Simulation summary

r2SCAN+rVV10 predicts that EtSH adsorbed on α-quartz SiO2(0001) with 9.7 geminal silanols per nm² (coverage 0.70 per nm², intact) has a minimum H-bond length, surface O-H···S (H···acceptor distance) of 2.17 Å.
r2SCAN+rVV10 gives N<sub>2</sub>O-adsorbed hydroxylated α-Al<sub>2</sub>O<sub>3</sub> (0001) surface, 15.3 bridging OH groups/nm² (coverage 0.73 per nm², intact) a shortest O-H···O hydrogen bond length, from surface H to acceptor O of 2.23 Å, a largest Δr(N–N) upon adsorption of -0.003 Å and a largest N-O bond length change upon adsorption of 0.001 Å.